NaGeO$_6$I (space group P312) by HSE06 → unit cell dimension a 4.995 Å, lattice constant c 5.263 Å, ρ$_{calc}$ 4.650 g/cm^3, mean NN distance 1.943 Å, minimum distance from I to its nearest neighbors 1.876 Å, longest I bond length in the first coordination shell 1.876 Å
KInGe (space group P-6m2) by TASK (remark: doubtful: the gap is so narrow that the bands may be crossed or inverted) → calculated direct band gap 0.187 eV
ordered In0.5Ga0.25Al0.25Sb0.75As0.25 (space group P1), -1% biaxial strain in the (001) plane by r2SCAN → strain energy E$_s$ 1.543 meV atom⁻¹, direction-averaged in-plane stress σ$_{ip}$ (positive for tension) -0.829 GPa
Zn$_3$MnO$_4$ (space group P-43m) by PET-OMat-S (machine-learned potential) → transverse wave speed c$_T$ in a polycrystalline solid 2.668 km s⁻¹, Θ$_D$ (elastic) 382.6 K
Cu$_3$AsSe$_4$ (space group P-43m) by HSE06 → incompressibility 64 GPa
InMgCa (space group P4/nmm), under 2 GPa by HSE06 (remark: without LO-TO splitting) → highest Γ-point phonon frequency 247 cm^-1
CaPbCdO2Br2 (space group Cm) by r2SCAN (remark: without LO-TO splitting) → highest Γ-point phonon frequency 503 cm^-1
Ga$_4$PtCu$_3$ (space group P4/mmm) by LDA (remark: doubtful) → DOS near E$_F$ (about ±0.2 eV) 0.342 states/eV per atom
Sc4Al2CN (space group P-3m1) by AM05 → DOS near E$_F$ (about ±0.2 eV) 0.606 states/eV per atom
Ni$_2$PtIrGe$_2$ (space group P4mm) by LDA (remark: doubtful: it includes the strain energy of another functional's geometry) → E$_f$ -0.31 eV/atom
wurtzite AlN (space group P63mc) by HSE06 → calculated bandgap 5.62 eV; vs expt.: band gap 6.28 eV (wurtzite, 300 K)
BaCaMo2O8 (space group I-4) by PBEsol → transverse wave speed c$_T$ in a polycrystalline solid 2.418 km s⁻¹, Θ$_D$ (elastic) 330.2 K
CuMgAgSe$_2$ (space group P2/c) by DD-r2SCANH → calculated direct band gap 2.924 eV
LiAlI4 (space group I-4), -1.5% biaxial strain in the (100) plane, other dimensions held by WC → strain energy E$_s$ 0.929 meV atom⁻¹, direction-averaged in-plane stress σ$_{ip}$ (positive for tension) -0.230 GPa
GaCoMg (space group I4mm), in the unit cell of MgRuGa by PBEsol → net spin moment 0.22 μB/atom
ZnCd$_3$SeTe$_3$ (space group R3m) by r2SCAN-L → hole eff. mass (directional harmonic avg.) 0.239 m0
Al$_3$InPAs$_3$ (space group Pmm2), -3% [010] uniaxial strain by optB88-vdW → strain energy E$_s$ 7.257 meV atom⁻¹, uniaxial stress σ (positive in tension) -3.261 GPa
AsP (space group P-3m1), under 6 GPa by rVV10 (remark: without LO-TO splitting) → highest Γ-point phonon frequency 410 cm^-1
Sn$_2$ScLiO$_6$ (space group R3), +2.4% [0001] uniaxial strain by ωB97X → volume 11.8 Å3/atom
Ga$_2$SbS$_4$ (space group I4/m) by HSE06 → C$_{44}$ 4.06 GPa, ν$_H$ 0.209, longitudinal sound velocity v$_l$ (polycrystalline) 2.916 km s⁻¹, transverse wave speed c$_T$ in a polycrystalline solid 1.768 km s⁻¹, Θ$_D$ (elastic) 200.8 K
Ga$_3$CoY$_2$ (space group Cm) by PET-OMat-S (machine-learned potential) → E$_f$ -0.57 eV/atom
VTiBr$_6$ (space group P-31m), in the unit cell of HfVBr$_6$ by r2SCAN+D3(BJ) → mean NN distance 2.541 Å, average Ti-site bond length (6 nearest neighbors) 2.534 Å
AlCoIrNb (space group F-43m) by r2SCAN-L → volume 14.5 Å3/atom
KLaSi2O6 (space group Fm-3m) by BEEF-vdW (remark: doubtful) → hole eff. mass (directional harmonic avg.) 1.057 m0